formula & space group & system & experiment & theory & remark & result \\
\hline
Cu6GaSn & Pmm2 & (001) plane strained biaxially by +0.8% & - & PBEsol & - & strain energy per atom 0.879 meV atom⁻¹; mean in-plane stress σ∥ (positive = tensile) 1.484 GPa \\
GaAl2N3 & P63mc & - & - & PET-OMat-S (machine-learned potential) & - & V/N 11.0 Å^3/atom \\
Si2Ge & P63/mmc & under 15 GPa & - & PBE & - & density of states within about 0.2 eV of the Fermi energy 0.405 states/eV per atom \\
SbNbSe4 & Cmmm & - & - & MACE-MPA-0 (machine-learned potential) & - & V/N 27.6 Å^3/atom \\
lead chloride & - & sheet, in the PbBr2 lattice & - & PBEsol & - & mean distance to the closest neighbouring atom 2.905 angstrom; vertical distance between the top and bottom atoms 2.874 angstrom; Cl-site bond length averaged over the 3 nearest neighbours 2.905 angstrom \\
ScAlZrO5 & Amm2 & under 6 GPa & - & r²SCAN & doubtful & hole conductivity effective mass (directional harmonic mean) 1.632 m_e \\
SbGaNAs & Pm & - & - & PBE+D3 & - & density of states within about 0.4 eV of the Fermi energy 0.213 states/eV per atom \\
alpha-chromia & - & +2.4% [11-20]/[1-100] shear strain & - & rigid-ion Morse (force field) & - & strain energy per atom 1.980 meV atom⁻¹; shear stress 2.688 GPa \\
InHgB2C2 & P-3m1 & - & - & rVV10 & - & density of states within about 0.2 eV of the Fermi energy 0.335 states/eV per atom \\
Cr3Si & Pm-3n & - & - & PBE & - & density of states within about 0.2 eV of the Fermi energy 0.706 states/eV per atom \\
HfAg3 & P63/mmc & - & - & r²SCAN & - & V/N 18.4 Å^3/atom \\
Ca2MgPbGe2 & P-4m2 & - & - & MACE-MPA-0 (machine-learned potential) & - & bulk modulus K 36 GPa \\
Pb2CuN2 & I4/mmm & - & - & PBEsol & doubtful & density of states within about 0.2 eV of the Fermi energy 0.323 states/eV per atom \\
NaAuH2O2 & Pm & at 12 GPa & - & PBE & doubtful: the cell's symmetry or starting geometry may have kept it from a lower structure & density of states within about 0.2 eV of the Fermi energy 0.089 states/eV per atom \\
PtNiSi & F-43m & - & - & revPBE & - & density of states within about 0.2 eV of the Fermi energy 0.635 states/eV per atom; Fermi velocity averaged over the Fermi surface 6.437 10⁵ m/s \\
HoPtBi & P42/mmc & - & - & PBEsol & - & net magnetization 1.19 μB/atom \\
GaP & R-3m & - & GaP (cubic -43m, F-43m): density = 4130 kg/m³ & LDA & - & crystallographic density Dx 4.267 g/cm^3; mean distance to the closest neighbouring atom 2.268 angstrom; unit-cell edge length a 3.793 angstrom; unit-cell edge length c 18.87 angstrom; shortest interatomic distance involving Ga 2.346 angstrom \\
rutile titanium dioxide & - & - & bulk modulus = 206 GPa (rutile) & PBE & - & bulk modulus K 207 GPa \\
cesium hexafluorostannate & Fm-3m & - & - & r²SCAN & - & crystallographic density Dx 4.298 g/cm^3; mean distance to the closest neighbouring atom 2.259 angstrom; unit-cell edge length a 9.167 angstrom; Sn-site bond length averaged over the 6 nearest neighbours 1.974 angstrom \\
Mn & Fm-3m & - & Mn (α, I-43m): Young's modulus = 198 GPa (polycrystal, 298 K, annealed); Mn (α, complex cubic, I-43m): shear modulus = 77.6 GPa & LDA & - & density of states within about 0.2 eV of the Fermi energy 1.418 states/eV per atom; Fermi velocity averaged over the Fermi surface 4.285 10⁵ m/s; polycrystalline shear modulus in the Voigt-Reuss-Hill approximation 147.4 GPa; Young's modulus E in the Hill approximation 385.1 GPa; elastic stiffness constant C11 458.8 GPa; elastic stiffness constant C12 268.1 GPa \\
InAl5N6 & P3m1 & +3.6% shear strain between [0001] and [11-20] & - & RPBE & - & hole conductivity effective mass (directional harmonic mean) 0.831 m_e \\
Ga4N & Pm-3m & on the lattice of Fe4N & - & vdW-DF-C09 & - & density of states within about 0.2 eV of the Fermi energy 0.323 states/eV per atom \\
Li4YTaO6 & C2 & uniaxial [100] strain of +2.4% & - & PBE & - & hole conductivity effective mass (directional harmonic mean) 1.663 m_e \\
BaSrHfSnO6 & F-43m & - & - & LAK & - & ΔEf -3.17 eV per atom \\
manganese silicon nitride & Pna21 & +1.5% [100]/[001] shear strain & - & PBE & - & net magnetization 0.00 μB/atom \\
monoclinic lithium carbonate & - & (100) plane strained biaxially by -2.25% & unstrained Li2CO3 (C2/c): static permittivity = 4.9 (291 K, at 0.2 MHz) & PBE & - & static dielectric constant 5.5 \\
MnPtAgSn & F-43m & - & - & PW91 & - & density of states within about 0.2 eV of the Fermi energy 0.378 states/eV per atom; Fermi velocity averaged over the Fermi surface 6.279 10⁵ m/s; spin polarization around the Fermi energy -7.28 %; highest spin moment of any atom 3.821 μ_B \\
HfZrTi2O8 & Cmm2 & - & - & PBE & doubtful & me* 3.48 m_e \\
Nb4AlN5 & C2/m & -3% biaxial strain in the (100) plane & - & PBE & - & density of states within about 0.2 eV of the Fermi energy 0.328 states/eV per atom; mean in-plane stress σ∥ (positive = tensile) -13.45 GPa \\
pilsenite (Bi4Te3) & R-3m & -3% biaxial strain in the (0001) plane & - & LDA & - & strain energy per atom 13.62 meV atom⁻¹; mean in-plane stress σ∥ (positive = tensile) -2.260 GPa \\
bismuth ferrite & R3m & - & BiFeO3 (R3c): ordered moment = 3.75 μB (for Fe) & PBEsol & - & density of states within about 0.2 eV of the Fermi energy 0.564 states/eV per atom; spin polarization around the Fermi energy -58.46 %; highest spin moment of any atom 2.708 μ_B; energy per atom referenced to the R3c structure 24.39 meV atom⁻¹ \\
cubic rubidium sulfide & - & under 2 GPa & - & PBEsol & - & lowest zone-centre optic mode frequency (negative when imaginary) 93.39 cm⁻¹; average electronic part of the relative permittivity 3.338; zero-frequency electronic refractive index (directional average) 1.827; refractive index difference ne − no 0.000 \\